Computed values

Fe2Co (#164), +1.5% isotropic strain within the (0001) plane by PBEsol → frequency of the lowest Γ-point optical mode (negative values denote imaginary frequencies) 200.8 cm⁻¹
β-Si3N4 (P63/m), +1% uniaxial strain along [0001] by PET-OMat-S (machine-learned potential) → strain energy 1.536 meV per atom, σ_uniaxial (tensile > 0) 4.585 GPa
La4Y2O9 (#156) by r²SCAN → frequency of the lowest Γ-point optical mode (negative values denote imaginary frequencies) 53.16 cm⁻¹, directionally averaged lattice thermal conductivity κL at 300 K 2.762 W m-1 K-1, lattice contribution to the thermal conductivity normal to the c axis at 300 K 2.843 W m-1 K-1, c-axis κ_lat at 300 K 2.600 W m-1 K-1, average lattice thermal conductivity of the isotopically pure crystal at 300 K 2.762 W m-1 K-1
AgCuAl4 (P4/mmm) by PBEsol → mean density of states in a window of roughly ±0.2 eV centred on EF 0.261 states/eV per atom